Simulation summary

β-Ga2O3 (C2/m) with Ta on 8.33% of the Ga sites (3.2×10²¹ cm⁻³), periodic array of neutral dopants, site beside 6 O, at the undoped r2SCAN lattice, no spin-orbit coupling by HSE06 on r2SCAN geometries (remark: not checked against measurements; dopant states pin the Fermi level, so the carrier count is an estimate) => mean energy of the lowest majority-spin Ta d level in the conduction band (above the valence band edge) 5.78 eV, bottom of the lowest majority-spin Ta d level in the conduction band (above the valence band edge) 5.56 eV, top of the lowest majority-spin Ta d level in the conduction band (above the valence band edge) 5.90 eV, occupancy f of the lowest Ta-d level in the CB (majority spin) 33 %, share on Ta of the lowest majority-spin Ta d level in the conduction band 74 %
β-Ga2O3 (C2/m) with Ta on 4.17% of the Ga sites (1.6×10²¹ cm⁻³), periodic array of neutral dopants, site beside 6 O, at the undoped r2SCAN lattice, no spin-orbit coupling by DFT (r2SCAN) (remark: not checked against measurements) => mean energy of the lowest majority-spin Ta d level in the conduction band (above the valence band edge) 3.47 eV, bottom of the lowest majority-spin Ta d level in the conduction band (above the valence band edge) 3.23 eV, top of the lowest majority-spin Ta d level in the conduction band (above the valence band edge) 3.55 eV, occupancy f of the lowest Ta-d level in the CB (majority spin) 100 %, share on Ta of the lowest majority-spin Ta d level in the conduction band 74 %